Simulation summary

GGA-PBE gives orthorhombic HfZnCs₂S₄ (space group Fddd) a density of 3.83 g/cm³, an energy above competing phases of 26 meV/atom and a cohesive energy of 3.98 eV/atom.